| formula | system | functional | remark | log10 of the relative uptake rate on W(110) versus SiO$_2$ at 150 °C | log10 of the relative uptake rate on W(110) versus SiO$_2$ at 350 °C |
|---|---|---|---|---|---|
| clean W(110) vs. amorphous SiO$_2$ with 4.1 OH/nm² | initial uptake of (ethylcyclopentadienyl)(pyrrolyl)ruthenium with no inhibitor, P$_{prec}$ = 10 Pa | transition-state theory on optB88-vdW//r2SCAN+rVV10 (no better than guessing on published processes) | r2SCAN+rVV10 missed its lab check on sticking probabilities; first steps on ideal surfaces, not a film's selectivity; one patch of a glass that a learned potential made; the slab has a lower form; this approach missed its lab check on selectivity; uptake on SiO2 is rough; uptake on W(110) may be too high | 0.0 | 2.1 |